At the r²SCAN level, Cl interstitial in 5:1:3 (In:Ga:Zn) amorphous In-Ga-Zn oxide (Fermi level at the conduction band edge, relative to ½Cl₂) (remark: a learned potential made the glass; not checked against measurements) shows a standard deviation of the site-dependent formation energy for the charge state q = -1 of 0.54 eV.

At the HSE level, oxygen vacancy in amorphous indium–tungsten–zinc oxide (In:W:Zn atomic ratio 3:1:2) (Fermi level at the conduction band edge, relative to ½O₂) (remark: a learned potential made the glass; not checked against measurements; single trapped electrons weren't searched, and may be lower in hybrids) shows a standard deviation of the site-dependent formation energy for the charge state q = +2 of 0.50 eV.

According to r²SCAN, H_i in a-In-Sb-O (In:Sb = 5:1) (Fermi level at the conduction band edge, relative to ½H₂) (remark: a learned potential made the glass; not checked against measurements; some of its traps are shallow in r2SCAN, and may ionise in a larger cell) has a standard deviation of the site-dependent formation energy for the charge state q = -1 of 0.29 eV.

According to DD-PBE0, H interstitial in 5:1:6 (In:Ga:Zn) amorphous In-Ga-Zn oxide (Fermi level at the conduction band edge, relative to ½H₂) (remark: a learned potential made the glass; not checked against measurements) has a standard deviation of the site-dependent formation energy for the charge state q = +1 of 0.20 eV.

According to r²SCAN, interstitial Cl in loosely packed, low-density amorphous InGaZnO₄ (5.24 g/cm³) (Fermi level at the conduction band edge, relative to ½Cl₂) (remark: a learned potential made the glass; not checked against measurements) has a standard deviation of the site-dependent formation energy for the charge state q = -1 of 0.20 eV.

At the HSE06 (relaxed in HSE06) level, interstitial H in amorphous In-Si oxide (In:Si = 5:1) (Fermi level at the conduction band minimum, against ½H2) (remark: a learned potential made the glass; not checked against measurements) shows a standard deviation of the site-dependent formation energy for the charge state q = +1 of 0.29 eV and a site-to-site spread (1σ) in the formation energy of the -1 state with only the hydride counted for the -1 state of 0.23 eV.

At the HSE06 (relaxed in HSE06) level, O-vacancy defect in an a-In-Zn-O film composition of In:Zn = 5:1 (atomic) (Fermi level at the conduction band edge, relative to ½O₂) (remark: a learned potential made the glass; not checked against measurements) shows a standard deviation of the site-dependent formation energy for the charge state q = +2 of 0.59 eV.

At the r²SCAN level, a substitutional H on an O site in amorphous indium germanium oxide (In/Ge = 5/1) (Fermi level at E_c, μ referenced to ½E[O₂] and ½E[H₂]) (remark: a learned potential made the glass; not checked against measurements; some of its traps are shallow in r2SCAN, and may ionise in a larger cell) shows a standard deviation of the site-dependent formation energy for the charge state q = -1 of 0.68 eV.